According to PBEsol, SrZrPdTe3 (P21/m) has a calculated energy of the lowest unoccupied state relative to the highest occupied state of 0.000 eV. At the HSE06 level, Hf₂TiVO₈ (Pmmm, orthorhombic) shows a calculated energy of the lowest unoccupied state relative to the highest occupied state of 2.477 eV and a largest local spin magnetic moment μ_spin of 0.892 μB. According to r2SCAN, a neutral N vacancy (site 3 of 3) in Ga4N3As (Pm) (32-atom cell) has a calculated energy of the lowest unoccupied state relative to the highest occupied state of 0.000 eV. According to HSE03, a Hf-on-Ag substitution in silver tetracyanoborate (P-43m, cubic) (1 out of 4) (remark: doubtful: the run may have ended in a false, metastable or unconverged electronic or spin state) has a calculated energy of the lowest unoccupied state relative to the highest occupied state of 0.229 eV. According to vdW-DF2, CaAgBi (Cmc2₁, orthorhombic) has a calculated energy of the lowest unoccupied state relative to the highest occupied state of 0.033 eV. At the r2SCAN level, Ga substituting for Sn in TiSnSe4 (P-3m1) (1 in 8) shows a calculated energy of the lowest unoccupied state relative to the highest occupied state of 0.000 eV. At the r2SCAN level, In₆GaAs₇ (R3m, rhombohedral) shows a calculated energy of the lowest unoccupied state relative to the highest occupied state of 0.030 eV. At the GW (G0W0 from r²SCAN) level, a neutral Bi vacancy in LaBiO₃ (R-3, rhombohedral) (30-atom supercell) shows a calculated energy of the lowest unoccupied state relative to the highest occupied state of 1.395 eV. According to r2SCAN, a neutral interstitial H atom in Sc₆Cu₂O (P2₁/c, monoclinic) (36-atom supercell) has a calculated energy of the lowest unoccupied state relative to the highest occupied state of 0.000 eV. According to TM, Cd₂HgSeTe₂ (P3m1, trigonal) has a calculated energy of the lowest unoccupied state relative to the highest occupied state of 0.019 eV. At the HSE06 level, TiVO4 (Pmc21) shows a calculated energy of the lowest unoccupied state relative to the highest occupied state of 2.195 eV and a largest local spin magnetic moment μ_spin of 0.806 μB. At the PBEsol level, K₂FeO₆I (Fm-3m, cubic) (remark: not the ground state; doubtful: the moment doesn't fit the electron count, so bands are partly filled on this k-mesh) shows a calculated energy of the lowest unoccupied state relative to the highest occupied state of 0.000 eV. According to r²SCAN+D3(BJ), a neutral Se vacancy (site 2 of 2) in WMo3S4Se2Te2 (P3m1) (36-atom cell) has a calculated energy of the lowest unoccupied state relative to the highest occupied state of 0.000 eV. According to HSE06, Si substituting for Ga (site 1 of 3) in ScGa3Al3N7 (R3m) (8.33% Si) (remark: doubtful: the run may have ended in a false, metastable or unconverged electronic or spin state) has a calculated energy of the lowest unoccupied state relative to the highest occupied state of 0.000 eV. According to PBEsol+D3(BJ), a Hg-on-Na substitution (site 2 of 2) in Na₂CaSnBr₆ (R3, rhombohedral) (1 out of 6) has a calculated energy of the lowest unoccupied state relative to the highest occupied state of 0.245 eV. According to HSE06, an Ir-on-Pd substitution in Zr₂Pd₂InSb (I-42d, tetragonal) (1 out of 8) has a calculated energy of the lowest unoccupied state relative to the highest occupied state of 0.000 eV. At the optPBE-vdW level, a P-on-Se substitution in AgAlSnSe₄ (I-4, tetragonal) (1 out of 20) shows a calculated energy of the lowest unoccupied state relative to the highest occupied state of 0.483 eV. According to DD-r²SCANH, a Sb-on-Te substitution (site 6 of 7) in Mg₂Cd₅Te₇ (R3m, rhombohedral) (1 out of 21) has a calculated energy of the lowest unoccupied state relative to the highest occupied state of 0.000 eV. According to DD-RSH-CAM, a Fe-on-Sn substitution in SnGeSi₂O₈ (P2, monoclinic) (1 out of 4) has a calculated energy of the lowest unoccupied state relative to the highest occupied state of 2.410 eV, a net spin magnetization integrated over the cell of 4 μB and a largest local spin magnetic moment μ_spin of 4.177 μB. According to r2SCAN, a Bi-on-Te substitution (site 5 of 5) in MgHg₄Te₅ (Cm, monoclinic) (1 out of 15) has a calculated energy of the lowest unoccupied state relative to the highest occupied state of 0.000 eV. According to r²SCAN+rVV10, a Nb-on-Sn substitution in MgCu₂SnTe₄ (I-42m, tetragonal) (1 out of 4) has a calculated energy of the lowest unoccupied state relative to the highest occupied state of 0.072 eV. According to HSE06, an In-on-Hg substitution (site 1 of 3) in Ag₄Hg₃Sn₂Se₉ (P1, triclinic) (1 out of 6) has a calculated energy of the lowest unoccupied state relative to the highest occupied state of 0.000 eV. According to HISS, Ga₆Al₂N₃As₅ (P1, triclinic) has a calculated energy of the lowest unoccupied state relative to the highest occupied state of 0.123 eV. At the HSE06 level, a Ce-on-vanadium substitution in strontium orthovanadate (R-3m, rhombohedral) (1 out of 4) shows a calculated energy of the lowest unoccupied state relative to the highest occupied state of 0.000 eV.